Simulation summary

HSE06 predicts that Lu2Sc7N9 (R-3) has a calculated least direct gap of 1.86 eV, a density of 6.19 g/cm³ and an energy above competing phases of 22 meV/atom.

r2SCAN+U+rVV10 predicts that triclinic FeZrF7 (P-1, #2) has a calculated least direct gap of 3.94 eV.

HSE06 predicts that monoclinic SrBC2 (C2/m, #12) has a calculated least direct gap of 1.54 eV.

HSE06 gives tetragonal NaTaO3 (P4/mbm, #127) a calculated least direct gap of 4.21 eV and a calculated band gap with spin-orbit coupling of 3.66 eV. In experiments on NaTaO3 (orthorhombic, Pnma), the band gap is 4.1 eV (direct). In experiments on NaTaO3 (perovskite, Pnma), the band gap is 4.0 eV (approximate).

HSE06 gives Ba4Bi2O (I4mm) a calculated least direct gap of 1.07 eV.

HSE06 gives CsFeSiO4 (P63) a calculated least direct gap of 4.61 eV.

r2SCAN+rVV10 predicts that orthorhombic InSiPS2 (P222, #16) has a calculated least direct gap of 1.25 eV.

r²SCAN gives monoclinic BaMoS3 (P21/m, #11) a calculated least direct gap of 0.79 eV.